Simulation summary

Compound  Space group  Theory  Principal EFG component V_zz at the Au site [×10²¹ V/m²]  Electric field gradient asymmetry η at the gold nucleus
Sr2Au2In  C2/c  r²SCAN  29.9  0.26